DFT results

CH2CHC on the Sc/Si-terminated ScSi(010) surface (c < a < b setting)
functional: rev-vdW-DF2
remark: this method missed its lab check
formation energy ΔEf with respect to gaseous CH4 and H2: 3.25 eV